Simulation summary

polar orthorhombic (Pca21) ZrO2 with Mg on 6.25% of the cation sites and compensating vacancies on 3.12% of the O sites, (111) film at 0% biaxial strain, one quasi-random Zr30Mg2O62 cell by r2SCAN+rVV10 -> average bond distance of Mg to its bonded neighbors 2.087 angstrom
monoclinic ZrO2 (P21/c), Cl on O's site next to Sr on Zr's site, charge -2, spin 1/2, on the O site with 3 Zr at a mean 2.09 Å, about C1 symmetry, nucleus: Zr with 7 O at 2.05 to 2.27 Å, 5.57 Å from the atom with the most spin by r2SCAN on HSE06 geometries (remark: hardly checked against measurements for such a metal; the orbital term is left out, and may be large; the isotropic part lacks core polarization; in a test radical the isotropic part was over 25% off the all-electron value) -> axial hyperfine parameter b of ⁹¹Zr (defined by A∥ = a + 2b) 0.34 MHz
tetragonal HfO2 (P42/nmc) with cation sites 3.12% occupied by Ca and O sites 1.56% vacant for compensation and 3.12% vacant uncompensated, stress-free, Hf31CaO61 SQS supercell, one configuration by r2SCAN meta-GGA (remark: not checked against measurements; the tetragonal cell is distorted, and is tetragonal only on average) -> average high-frequency dielectric constant ε∞ 4.98
wurtzite AlN (P6_3mc), Y-for-Al substitution adjacent to a N interstitial, charge +3, atom: Y with 6 N at 2.14 to 3.05 Å, part of the defect by PBEsol ΔSCF on r2SCAN geometries (remark: such values missed their lab check, which had only other elements; an unsure alignment) -> Y 3d core-level shift with respect to Y_Al in the 0 charge state 1.86 eV